Within r2SCAN + SOC, Ag<sub>2</sub>GeSeS<sub>2</sub> in Cmc2<sub>1</sub>, orthorhombic (remark: The undoped crystal's own electrons and holes change the coefficient by 10 μV/K or more up to 10¹⁹ per cm³ at 900 K, and the second set's often at heavier doping and lower temperature too. Those values hang on the gap, and on giving electrons and holes the same relaxation time. r2SCAN usually makes a gap too narrow. HSE06 gives these bands a gap of 1.45 eV) is found to have an intrinsic a-axis thermopower at 600 K of -427 μV K⁻¹, an intrinsic a-axis thermopower at 900 K of -311 μV K⁻¹, a S<sub>b</sub> (undoped, 600 K) of -489 μV K⁻¹, a S<sub>b</sub> (undoped, 900 K) of -330 μV K⁻¹, a S<sub>c</sub> (undoped, 600 K) of -514 μV K⁻¹ and a S<sub>c</sub> (undoped, 900 K) of -340 μV K⁻¹.
Within r2SCAN + SOC, Sr<sub>2</sub>Zn<sub>2</sub>As<sub>3</sub> in C2/m, monoclinic (remark: The undoped crystal's own electrons and holes change the coefficient by 10 μV/K or more up to 10¹⁹ per cm³ at 600 K and up to 10¹⁹ at 900 K, and the second set's often at heavier doping and lower temperature too. Those values hang on the gap, and on giving electrons and holes the same relaxation time. r2SCAN usually makes a gap too narrow. HSE06 gives these bands a gap of 0.65 eV) is found to have a thermopower S (undoped, T = 300 K) of -116 μV K⁻¹, a thermopower S (undoped, T = 600 K) of -25 μV K⁻¹ and a thermopower S (undoped, T = 900 K) of 11 μV K⁻¹.
Within r2SCAN + SOC, ordered Ge<sub>0.25</sub>Si<sub>0.75</sub> in P-4m2, tetragonal (remark: The undoped crystal's own electrons and holes change the coefficient by 10 μV/K or more up to 10¹⁸ per cm³ at 600 K and up to 10¹⁹ at 900 K, and the second set's often at heavier doping and lower temperature too. Those values hang on the gap, and on giving electrons and holes the same relaxation time. r2SCAN usually makes a gap too narrow. HSE06 gives these bands a gap of 0.89 eV) is found to have a thermopower S (undoped, T = 300 K) of 69 μV K⁻¹, a thermopower S (undoped, T = 600 K) of 91 μV K⁻¹ and a thermopower S (undoped, T = 900 K) of 72 μV K⁻¹.
alpha-CsPbCl<sub>3</sub> was studied in HSE06 + SOC, where its thermopower S (undoped, T = 900 K) equals 69 μV K⁻¹.
AgBiSCl<sub>2</sub> in Cmcm, orthorhombic was studied in r2SCAN + SOC (remark: The undoped crystal's own electrons and holes change the coefficient by 10 μV/K or more up to 10¹⁹ per cm³ at 900 K, and the second set's often at heavier doping and lower temperature too. Those values hang on the gap, and on giving electrons and holes the same relaxation time. r2SCAN usually makes a gap too narrow. HSE06 gives these bands a gap of 1.55 eV), where its intrinsic a-axis thermopower at 600 K equals -757 μV K⁻¹, its intrinsic a-axis thermopower at 900 K equals -535 μV K⁻¹, its S<sub>b</sub> (undoped, 600 K) equals 765 μV K⁻¹, its S<sub>b</sub> (undoped, 900 K) equals 529 μV K⁻¹, its S<sub>c</sub> (undoped, 600 K) equals 75 μV K⁻¹ and its S<sub>c</sub> (undoped, 900 K) equals 168 μV K⁻¹.
Within r2SCAN + SOC, Ca<sub>2</sub>Sb<sub>2</sub>O<sub>2</sub>Se<sub>3</sub> in C2/m, monoclinic (remark: The undoped crystal's own electrons and holes change the coefficient by 10 μV/K or more up to 10¹⁸ per cm³ at 600 K and up to 10¹⁹ at 900 K, and the second set's often at heavier doping and lower temperature too. Those values hang on the gap, and on giving electrons and holes the same relaxation time. r2SCAN usually makes a gap too narrow. HSE06 gives these bands a gap of 0.63 eV) is found to have a 300 K undoped thermopower along the axis of third-highest σ of 136 μV K⁻¹, a 600 K undoped thermopower along the axis of third-highest σ of 81 μV K⁻¹ and a 900 K undoped thermopower along the axis of third-highest σ of 82 μV K⁻¹.
YPdAs in Pnma, orthorhombic was studied in r2SCAN + SOC (remark: The undoped crystal's own electrons and holes change the coefficient by 10 μV/K or more up to 10¹⁹ per cm³ at 300 K, up to 10²⁰ at 600 K and up to 10²⁰ at 900 K, and the second set's often at heavier doping and lower temperature too. Those values, of which some even have their sign reversed, hang on the gap, and on giving electrons and holes the same relaxation time. r2SCAN can close a real gap. HSE06 gives these bands a gap of 0.02 eV), where its intrinsic a-axis thermopower at 300 K equals 8 μV K⁻¹, its intrinsic a-axis thermopower at 600 K equals -59 μV K⁻¹, its intrinsic a-axis thermopower at 900 K equals -73 μV K⁻¹, its S<sub>b</sub> (undoped, 300 K) equals 31 μV K⁻¹, its S<sub>b</sub> (undoped, 600 K) equals 22 μV K⁻¹ and its S<sub>b</sub> (undoped, 900 K) equals 12 μV K⁻¹.
Cu<sub>2</sub>InBSe<sub>4</sub> in I-4, tetragonal was studied in HSE06 + SOC, where its intrinsic a-axis thermopower at 900 K equals -674 μV K⁻¹ and its S<sub>c</sub> (undoped, 900 K) equals -562 μV K⁻¹.